Simulation summary

Task: estimate the r2SCAN + spin-orbit coupling result for monoclinic Ni3Sn4 (C2/m) (remark: not checked against measurements).
Answer: EPC constant λ 0.267, λtr,xx (along a) 0.276, transport electron–phonon coupling strength λtr^yy, y along b 0.275, λtr,zz 0.280 and logarithmic mean phonon energy, ω_log 14.2 meV

Task: estimate the HSE06 result for a Tc atom occupying a Si lattice site in β-silicon nitride (charge 0, spin 1/2, about Cs symmetry, nucleus: N with 2 Si at 1.70 to 1.71 Å and 1 Tc at 1.90 Å, 1.9 Å from the atom with the most spin, mean of 2 alike).
Answer: site-projected net spin of p character (PAW sphere) 0.051 electrons

Task: estimate the r2SCAN with semicore states result for an O atom (bonded to 3 In and 1 Zn at 1.98 to 2.19 Å) in a-In-Zn-O (cation ratio In:Zn = 2:1) (defect-free, quenched sample 6) (remark: such values missed their lab check; a learned potential made the glass).
Answer: ¹⁷O quadrupole coupling C_Q (eQV_zz/h) 3.58 MHz

Q: What does binary-encounter-Bethe (BEB) theory on G0W0 levels//ωB97X-D3(BJ) give for gaseous GeMe3(acac) (name: (acetylacetonato)trimethylgermane) (remark: this method missed its lab check)?
A: The σ_max (total electron-impact ionization) is 29.4 Å².

Task: estimate the rev-vdW-DF2 result for the band of the bend of OH bonded to Ga and In (the 2nd highest in wavenumber of 4 such; one mode per cell) at the reacting site after the step O-H* + O-WF5* → (O)2WF4* + HF (earlier: WF6 binds at O-H and loses F as HF) on a-InGaZnO4 surface at a coverage of 6.9 OH/nm² (1.2 nm² cell) (remark: such values missed their lab check in r2SCAN+rVV10; one small patch, and a learned potential made the glass; the product may have lower forms).
Answer: ν̃_harm 1031 cm^-1

Q: What does DD-r2SCAN give for As on Al's site in alpha-Al2O3 (R-3c) (net spin 1 μB at charge -3 and 0 μB at charge -4, in a metastable form at charge -4) (remark: one charge is never the lowest (negative U); an unsure charge correction)?
A: The mass-weighted atomic displacement between the relaxed -3 and -4 charge states is 3.10 amu^½ Å and the maximum atomic displacement between charge states -3 and -4 is 0.24 Å.

Task: estimate the DD-PBE0 on HSE06 geometries result for a C atom occupying an O lattice site adjacent to a Cl atom occupying an O lattice site in m-zirconium dioxide (charge -2, spin 1/2, on the O site with 4 Zr at a mean 2.21 Å and the O site with 3 Zr at a mean 2.09 Å, about C1 symmetry, nucleus: Zr with 7 O at 2.02 to 2.31 Å, 3.27 Å from the atom with the most spin) (remark: hardly checked against measurements for such a metal; much of the isotropic part may be the PAW potential's error; the isotropic part is numerically unsure by about 3 MHz; the orbital term is left out, and may be large; the isotropic part lacks core polarization).
Answer: ⁹¹Zr Fermi contact term A_iso 4.91 MHz

Task: estimate the RPBE//rev-vdW-DF2 result for HCOOH* → COOH* + H* on acac-precovered Rh(211) (1.7 acac/nm²) (1.78 nm² cell, acac: acetylacetonate) (remark: any barrier to entering the layer is left out; no saddle, as the path falls straight to the products).
Answer: apparent activation energy along the proposed path, relative to the reactant in the gas phase 0.08 eV

Q: What does optB88-vdW//rev-vdW-DF2 give for the reaction CH3CH2OH* → CH3CH2O* + H* on Ru(0001) precovered with 5.9 Cl per nm² (1.02 nm² cell) (remark: not checked against measurements)?
A: The ΔE of reaction with adsorbates at infinite separation is 0.08 eV.

Task: estimate the r2SCAN with half a core hole result for an O atom (neighbours In at 2.05 Å (which has 4 O), In at 2.07 Å (5 O), In at 2.12 Å (5 O); 2.22 Å from the defect) at an O vacancy (charge +2; the missing O was bonded to 2 In and 2 Ga; nearest metals In at 2.2 Å, In at 2.5 Å, Ga at 2.5 Å, Ga at 2.6 Å and In at 3.0 Å) in In-Ga-Zn oxide (amorphous, 2:1:1 metal atomic ratio) (1 eV broadening, energy scale calibrated to ZnO's measured peak) (remark: not checked against measurements; a learned potential made the glass; includes a lasting rearrangement of the glass).
Answer: O K-edge absorption cross section at the 1st of 3 peaks 1.30 Mb, σ_abs at O K-edge peak 2 of 3 0.73 Mb and σ_abs at the 3rd of 3 O K-edge peaks 0.54 Mb

Q: What does harmonic transition-state theory on optB88-vdW//rev-vdW-DF2 give for the reaction Al(dmap)I* → Al(dmap)* + I* on Al/Cu-terminated η2-CuAl(001) (axes b < c < a) (dmap: 1-dimethylamino-2-propoxide) (remark: the same calculation in rev-vdW-DF2 missed its lab check on barriers; the saddle has no imaginary mode on a rigid slab)?
A: The log10 k_fwd (s⁻¹) at 200 °C is 9.0, the log10 k_fwd (s⁻¹) at 300 °C is 9.6 and the log10 k_fwd (s⁻¹) at 400 °C is 10.0.

Q: What does r2SCAN on HSE06 geometries give for a Hf atom occupying a Si lattice site adjacent to a S atom occupying an O lattice site in α-quartz silicon dioxide (charge -1, spin 1/2, about C1 symmetry, nucleus: Si with 4 O at 1.60 to 1.62 Å, 4.89 Å from the atom with the most spin) (remark: this charge is never the stable one)?
A: The integrated spin magnetization in the atom's Voronoi volume is 0.009 electrons.

Q: What does LDA on r2SCAN+rVV10 geometries give for a zero-bias MIM junction of FE HfO2(001) (Pca2_1) with W(110) on both sides (8 cation planes thick, bcc W strained to fit the film, abrupt single-domain model, polarization counted from cubic fluorite, with 1/2 H added for each outermost cation at its top interface, at the bottom electrode) (remark: the same calculation in r2SCAN+rVV10 missed its lab check; includes any change in the interface's bonding)?
A: The change in electron Schottky barrier height on polarization reversal (P away from minus toward the electrode) is -0.43 eV.

Task: estimate the RPBE result for a single Mn adatom on W(110) under 1.5% of biaxial tension (remark: not checked against measurements).
Answer: lowest hopping diffusion barrier 0.338 eV

Q: What does PBEsol (partly with r2SCAN force constants) + T-matrix and Boltzmann transport give for a H atom occupying a Se lattice site in zinc-blende ZnSe (charge +1, H relaxed off the site, no free-carrier scattering, 1e20 defects/cm³) (remark: the same calculation in r2SCAN missed its lab check on dopants that give free carriers; the defect's scattering is probably a little low)?
A: The phonon thermal conductivity kph at room temperature for a Casimir length of 20 nm is 2.80 W/m-K, the phonon thermal conductivity kph at room temperature for a Casimir length of 100 nm is 4.50 W/m-K and the phonon thermal conductivity kph at room temperature for a Casimir length of 1000 nm is 6.77 W/m-K.

Task: estimate the binary-encounter-Bethe (BEB) theory on G0W0 levels//ωB97X-D3(BJ) result for gaseous IO2 (name: iodine dioxide) (remark: this method missed its lab check).
Answer: σ_max (total electron-impact ionization) 7.72 Å²